Simulation summary

H at an O vacancy site in amorphous In W oxide with In and W in the atomic ratio 5:1, defect charge -1, In–H bond of 1.75 Å, H to nearest O 2.51 Å | DFT (r2SCAN) (remark: a learned potential made the glass; this method's wavenumbers just missed their lab check) | highest harmonic vibrational frequency of H: 1691 cm-1 | Bader charge on H: -0.41 e